* Pca2_1 HfO$_{2}$ (110) slab in vacuum (8 cation layers), polar axis: c, adsorbed HCl: 1 per face, cell area: 36 Å²: r²SCAN+rVV10 (remark: not checked against measurements) surface relaxation of the metal-layer spacing d_1,2 compared with the bulk crystal (first layer outermost, mean of both surfaces) -8.0 %, surface relaxation of the metal-layer spacing d_2,3 compared with the bulk crystal (first layer outermost, mean of both surfaces) 3.4 %, surface relaxation of the metal-layer spacing d_3,4 compared with the bulk crystal (first layer outermost, mean of both surfaces) -2.0 %, surface relaxation of the metal-layer spacing d_4,5 compared with the bulk crystal (first layer outermost, mean of both surfaces) 1.1 %
* Pca2_1 Hf$_{0.5}$Zr$_{0.5}$O$_{2}$ (111) slab in vacuum (3 cation layers), c-axis polarization, plane-by-plane Hf/Zr alternation, 1×2 surface supercell, 1 extra O²⁻ on the positive surface and as many missing from the negative surface per 91 Å²: r²SCAN+rVV10 (remark: not checked against measurements) percent change in the distance between cation planes 1 and 2 with respect to the bulk (counting from the positively polarized surface) 2.1 %, percent change in the distance between cation planes 2 and 3 with respect to the bulk (counting from the positively polarized surface) -0.4 %
* unsupported (110) nanosheet comprising 8 cationic layers of m-ZrO$_{2}$ (P21/c), lattice relaxed parallel to the surface, original as-cut areas, both faces bare: r²SCAN+rVV10 (remark: this method missed its lab check) surface relaxation of the metal-layer spacing d_1,2 compared with the bulk crystal (first layer outermost, mean of both surfaces) -17.9 %, surface relaxation of the metal-layer spacing d_2,3 compared with the bulk crystal (first layer outermost, mean of both surfaces) 7.6 %, surface relaxation of the metal-layer spacing d_3,4 compared with the bulk crystal (first layer outermost, mean of both surfaces) -5.5 %, surface relaxation of the metal-layer spacing d_4,5 compared with the bulk crystal (first layer outermost, mean of both surfaces) 3.1 %